{"formula": "rutile TiO2 codoped with 1 Ba_Ti and 2 Ta_Ti per 16 f.u.", "case": "most stable ordering identified (P1), optimized at zero stress, undistorted rutile axes labeled so that a ≤ b", "xc": "LDA", "remark": "not checked against measurements; the rutile cell is partly reconstructed; the rutile cell can't hold a distortion that may lower it", "lattice constant a [Å]": 4.612, "unit-cell edge length b [Å]": 4.653, "c [Å]": 3.009, "cell volume per formula unit [Å³]": 32.27, "largest absolute difference between a cell angle and 90° [deg]": 1.3}
{"formula": "wurtzite-structure AlN with 6.25% cation-site occupancy by silicon and 2.08% charge-compensating metal-site vacancies", "case": "(0001) film, 0% biaxial strain, one Al44Si3N48 SQS", "xc": "r²SCAN", "remark": "not checked against measurements", "a [Å]": 3.098, "lattice parameter c [Å]": 4.972}
{"formula": "wurtzite AlN doped with 27.1% Sc on the cation sites", "case": "unstressed, disorder represented by a single Al35Sc13N48 quasirandom cell", "xc": "r²SCAN", "a [Å]": 3.231, "lattice parameter c [Å]": 5.021}
{"formula": "layered hexagonal GaN co-doped with 8.33 cat% Ca and 8.33 cat% Ge, held flat", "case": "unstressed, disorder represented by a single Ga40Ca4Ge4N48 quasirandom cell", "xc": "r²SCAN", "remark": "not checked against measurements", "a [Å]": 3.372, "lattice parameter c [Å]": 4.651}